DFT results

When Sr₉Sn₃O₂ (P4/mmm, No. 123) is calculated with r2SCAN+rVV10, the mass density is 4.68 g/cm^3, the formation energy ΔEcp relative to the most competing phases is 41 meV atom⁻¹, the cohesive energy is 3.77 eV/atom and the N(EF) is 0.09 per eV per atom.
We ran r²SCAN on Gd₁₂Nb₃VO₂₈ (C2/m, No. 12) and found that its mass density is 7.47 g/cm^3, its formation energy ΔEcp relative to the most competing phases is 24 meV atom⁻¹ and its cohesive energy is 6.95 eV/atom.
When CuPt-ordered Ga₂AsP is calculated with HSE06, the theoretical Eg (direct) is 1.92 eV and the theoretical band gap in the presence of spin-orbit coupling is 1.82 eV. In the lab, GaP0.5As0.5 (alloy, F-43m) shows a smallest direct gap of 2.04 eV (polycrystal, 1e+17 carriers per cm³, 300 K, electroreflectance) and a band gap of 2.05 eV.
We ran r2SCAN+rVV10 on Mg₄TeSe₃ (R3m, No. 160) and found that its mean atomic volume is 27.7 Å³/atom.
When Bi₄MgO₉ (P2/c, No. 13) is calculated with r²SCAN, the modulus of elasticity in shear is 37 GPa and the Young's modulus is 97 GPa.
When Mg6Ge2Si (Immm) is calculated with HSE06, the mean atomic volume is 21.5 Å³/atom.
When TlCu₄Te₃ (Pmmm, No. 47) (non-spin-polarized) is calculated with r²SCAN, the mean atomic volume is 28.0 Å³/atom.
When MnCo₂Ga₄ (R-3m, No. 166) is calculated with r²SCAN, the net magnetic moment μ is 0.00 μB/atom.